First-principles data

Within PET-OMat-S (machine-learned potential), In3As2Sb (P3m1) is found to have an orientation-averaged phonon thermal conductivity at 300 K of 7.957 W/mK, a phonon thermal conductivity κ_ph in the plane normal to c at 300 K of 8.053 W/mK, a κ_ph ∥ c at 300 K of 7.765 W/mK and a κ_l,avg (300 K, no isotope scattering) of 7.978 W/mK.
Within PET-OMAD-S (machine-learned potential), InGaAl2N4 (R-3m) (pressurized to 5 GPa) is found to have an orientation-averaged phonon thermal conductivity at 300 K of 12.51 W/mK, a phonon thermal conductivity κ_ph in the plane normal to c at 300 K of 14.40 W/mK, a κ_ph ∥ c at 300 K of 8.721 W/mK and a κ_l,avg (300 K, no isotope scattering) of 12.56 W/mK.
Within GGA-PBEsol, MgZnSSe (P63mc) (pressurized to 4 GPa) is found to have an orientation-averaged phonon thermal conductivity at 300 K of 9.119 W/mK, a phonon thermal conductivity κ_ph in the plane normal to c at 300 K of 10.70 W/mK, a κ_ph ∥ c at 300 K of 5.959 W/mK and a κ_l,avg (300 K, no isotope scattering) of 9.438 W/mK.
MgZnO2 (P-3m1) (+0.5% uniaxial strain parallel to [0001]) was studied in PET-OMat-S (machine-learned potential), where its orientation-averaged phonon thermal conductivity at 300 K equals 5.134 W/mK, its phonon thermal conductivity κ_ph in the plane normal to c at 300 K equals 5.649 W/mK, its κ_ph ∥ c at 300 K equals 4.104 W/mK and its κ_l,avg (300 K, no isotope scattering) equals 5.212 W/mK.
Cu2ScAlO4 (R-3m) (m/n superlattice, m = 2, n = 2) was studied in GGA-PBEsol, where its orientation-averaged phonon thermal conductivity at 300 K equals 10.88 W/mK, its phonon thermal conductivity κ_ph in the plane normal to c at 300 K equals 10.14 W/mK, its κ_ph ∥ c at 300 K equals 12.36 W/mK and its κ_l,avg (300 K, no isotope scattering) equals 10.96 W/mK.
Mg2ZnO3 (P3m1) (pressurized to 3 GPa) was studied in PET-OMat-S (machine-learned potential), where its orientation-averaged phonon thermal conductivity at 300 K equals 32.47 W/mK, its phonon thermal conductivity κ_ph in the plane normal to c at 300 K equals 40.30 W/mK, its κ_ph ∥ c at 300 K equals 16.82 W/mK and its κ_l,avg (300 K, no isotope scattering) equals 35.14 W/mK.
2H-carborundum (P63mc) (+0.8% uniaxial strain parallel to [1-100]) was studied in PET-OMat-S (machine-learned potential), where its orientation-averaged phonon thermal conductivity at 300 K equals 398.5 W/mK, its phonon thermal conductivity κ_ph in the plane normal to c at 300 K equals 428.7 W/mK, its κ_ph ∥ c at 300 K equals 338.2 W/mK and its κ_l,avg (300 K, no isotope scattering) equals 443.6 W/mK. In the lab, unstrained SiC (4H, P63mc) shows a thermal conductivity of 345 W/(m K) (single crystal, along c, 300 K, semi-insulating). In the lab, unstrained SiC (phase not stated) shows a thermal conductivity of 4.9 W/(cm K) (approximate). In the lab, unstrained SiC (α, P63mc) shows a thermal conductivity of 490 W/(m K) (in the basal plane).
Within r²SCAN, zinc-blende ZnSe (F-43m) (+1.12% shear strain between [110] and [001]) is found to have an orientation-averaged phonon thermal conductivity at 300 K of 18.75 W/mK and a κ_l,avg (300 K, no isotope scattering) of 19.91 W/mK. In the lab, unstrained ZnSe (F-43m) shows a thermal conductivity of 0.19 W/(cm K) (300 K, lattice part).